With DFT-PBEsol, we obtain for ZrIrSn (space group P-62m, #189) a ΔH_f of -0.8 eV/atom.